Computed values

[r2SCAN meta-GGA] Cu6ScO8I in Fm-3m, cubic: calculated VBM–CBM gap = 0.0 eV
[r2SCAN+SOC] C8H9ClO2 in Pnma, orthorhombic: valence-band spin-splitting energy = 0.00 meV, linear-in-k valence-band spin-splitting parameter = 0.00 eV Å, spin splitting of the conduction band = 0.00 meV, linear spin-splitting coefficient of the conduction band = 0.00 eV Å
[r2SCAN meta-GGA] Hf2InN in R-3m, rhombohedral: volume-normalised absorption cross-section of a small spherical particle in water over 400–700 nm = 13 μm²/μm³, volume-normalised absorption cross-section of a small spherical particle in water over 700–1350 nm = 4.7 μm²/μm³
[r2SCAN meta-GGA] Sr3SmRhO6 in R-3c, rhombohedral: electron density-of-states effective mass = 12 m0, conduction band effective density of states Nc at room temperature = 1e+21 cm^-3, ΔE to next CB = 0.00 eV, hole eff. mass = 4.3 m0, m*_DOS,h = 8.0 m0, Nv at room temperature = 5.7e+20 cm^-3
[HSE06 hybrid DFT] Sr4LaY3Te8 in R-3m, rhombohedral: calculated band gap with SOC = 0.00 eV
[r2SCAN meta-GGA] Zr4NbZn5 in P4/mmm, tetragonal: E_form = -0.2 eV/atom
[r2SCAN meta-GGA] Zr2Fe2Rh2GaAl in P-4m2, tetragonal: Néel point = 592 K, mean-field ordering temperature = 732 K, θCW = -584 K, energy span of the magnon dispersion = 234 meV, maximum spin wave speed c_max = 77 km/s
[HSE06 hybrid DFT] C13H12O2 in P-1, triclinic: calculated VBM–CBM gap = 2.6 eV
[r2SCAN+rVV10] C14H28Cu2O20 in P-1, triclinic: single-crystal elastic constant C45 = -1.4 GPa, single-crystal elastic constant C46 = 2.7 GPa, single-crystal elastic constant C56 = -2.6 GPa
[r2SCAN+rVV10] Ag2Hg2US6 in C2/m, monoclinic: occupied U 5f band centre relative to the VBM = -1.82 eV, per-atom electron population of the occupied S(3p) states = 4.6, occupied S 3p band centre relative to the VBM = -3.08 eV
[r2SCAN meta-GGA] K2NbSi6O15 in P-1, triclinic: closest Si–O contact distance = 1.59 Å, closest Nb–O contact distance = 1.99 Å, closest K–O contact distance = 2.75 Å
[r2SCAN meta-GGA] titanium dioxide-II in Pbcn, orthorhombic: per-atom electron population of the occupied Ti(3d) states = 1.9, occupied Ti 3d band centre relative to the VBM = -3.23 eV, per-atom electron population of the occupied O(2p) states = 4.9, occupied O 2p band centre relative to the VBM = -2.41 eV